Al$_4$Sb$_3$Se (Pmm2)
functional: r2SCAN-L
ΔE$_f$: -0.10 eV atom⁻¹

rock-salt vanadium mononitride
functional: PBEsol+DMFT
largest long-lived d-shell local moment in the paramagnetic state: 0.338 μB
instantaneous d-shell moment (maximum over sites): 1.760 μB
quasiparticle mass renormalization: 1.497

SSeSi (Ima2), at 6 GPa
functional: GW (G₀W₀@HSE06)
calculated smallest valence-to-conduction band gap at the same k-point: 3.861 eV

CaScRh2 (P4/mmm)
functional: PBEsol
bulk resistivity × MFP, c direction: 13.66 10⁻¹⁶ Ω m²
ν$_{VRH}$: 0.316
aggregate compressional wave velocity V$_P$: 4.859 km/s
polycrystalline shear wave velocity: 2.519 km/s
elastic-constant Debye temperature T$_D$: 322.9 K

YAuInGa4 (P4/mmm)
functional: r²SCAN
density of states N(E) averaged over approximately E$_F$ ± 0.2 eV: 0.387 states/eV per atom

CGeSi$_6$ (P3m1)
functional: HSE06
volume: 17.9 A^3/atom

B2 CoGa (Pm-3m)
functional: r²SCAN
a-axis lattice constant: 2.844 Å
density: 9.287 g/cm³
nearest-neighbor distance averaged over all atoms: 2.463 Å
mean Ga–neighbor distance (8 nearest neighbors): 2.463 Å
observed: a = 2.88 Å (CsCl type)

TaSbO5 (P4/nmm)
functional: HSE06
calculated energy gap: 4.20 eV

Cd$_2$SSe (I4$_1$/amd), at 2 GPa
functional: v2-sregTM
calculated smallest valence-to-conduction band gap at the same k-point: 1.044 eV

Au$_2$InPdSb (P3m1), on the lattice of PdNi2InSb
functional: HSE06
remark: without LO-TO splitting
maximum zone-center phonon frequency (no LO-TO splitting): 260 cm-1

NTi$_3$ (Cmmm), on the lattice of Ti3O
functional: optPBE-vdW
calculated energy gap: 0.00 eV

Ti2WAl3 (P-3m1)
functional: PBEsol
elastic tensor component C$_{33}$: 339.7 GPa
elastic tensor component C$_{44}$: 54.54 GPa
unscreened plasma energy averaged over polarisation directions: 3.207 eV
Drude plasma frequency for light polarized in the basal plane: 2.418 eV
Drude plasma energy ħω_p along the c axis: 4.378 eV
direction-averaged ρλ: 21.86 10⁻¹⁶ Ω m²

Ca3SbIBr2 (P4/mmm)
functional: HSE06
remark: without LO-TO splitting
maximum zone-center phonon frequency (no LO-TO splitting): 229 cm-1

Mg$_3$Zn (P-6m2)
functional: HISS
calculated energy gap: 0.00 eV

AgCu$_2$SbTe$_4$ (I-42m)
functional: r²SCAN
remark: without LO-TO splitting
maximum zone-center phonon frequency (no LO-TO splitting): 172 cm-1

Ge$_2$LuMnNi (I-4m2)
functional: AM05
magnetization M: 0.32 μB per atom